We ran DFT-PBE on SnCSi₆ (space group P-42m) (+2.25% axial strain in the [001] direction) and found that its mean lateral strain ε_lat is -0.612 %.
When InAl₄P₅ (space group R3m) (+0.5% axial strain in the [0001] direction) is calculated with DFT-PBEsol, the mean lateral strain ε_lat is -0.111 %.
We ran DFT (r2SCAN) on Ti3P-type Ta₃Si (+0.8% axial strain in the [001] direction) and found that its mean lateral strain ε_lat is -0.240 %.
When RbKS₃ (space group Cmc2₁) (+3% axial strain in the [001] direction) is calculated with DFT-PBEsol, the mean lateral strain ε_lat is -0.703 %.